r²SCAN gives CsCaN3O6 [R3] a formation energy from the elements of -1.10 eV/atom.
PET-OMat-S (machine-learned potential) predicts that the Ni-Cu-Al compound Ni$_{2}$CuAl$_{3}$ [P-3m1, no. 164] has a lowest zone-center optical phonon frequency (negative if imaginary) of 117.4 1/cm.
BEEF-vdW gives LaTi$_{2}$Si$_{2}$C [P4/mmm, no. 123] a mean density of states in a window of roughly ±0.2 eV centred on E$_{F}$ of 0.454 states/eV per atom.
SG4 predicts that Zn$_{2}$Ge$_{2}$Bi$_{3}$As [C2, no. 5] has a formation energy from the elements of 0.15 eV/atom.
r²SCAN predicts that the barium iron bismuth oxide Ba$_{3}$FeBi$_{2}$O$_{9}$ [P-3m1, no. 164] (+2.25% shear strain between [11-20] and [1-100]) has a mean density of states in a window of roughly ±0.4 eV centred on E$_{F}$ of 0.083 states/eV per atom, a degree of spin polarisation around E$_{F}$ of -21.62 %, a maximum spin magnetic moment on a single atom of 3.859 Bohr magnetons, an E$_{strain}$ of 1.726 meV per atom and a shear stress component of 1.648 GPa.
r²SCAN-L predicts that Al$_{4}$Se$_{3}$Po$_{2}$ [C2/m, no. 12] has a V/N of 23.8 A^3/atom.
r²SCAN predicts that Ga$_{5}$AlP$_{5}$As [P3m1, no. 156] has a mass per unit volume of 4.047 g cm⁻³, an average distance from each atom to its closest neighbor of 2.373 Å, a cell parameter a of 3.869 Å, a c-axis lattice parameter of 19.16 Å and an average distance from the P site to its 4 nearest neighbors of 2.370 Å.
r²SCAN predicts that Fr$_{5}$CuO$_{2}$Po [P4/mmm, no. 123] (+1.5% uniaxial strain along [110], other dimensions held) has an average distance from each atom to its closest neighbor of 2.782 Å, a minimum first-shell coordination distance d$_{min}$ of O of 1.791 Å and a d$_{max}$ from O to its first coordination shell of 1.791 Å.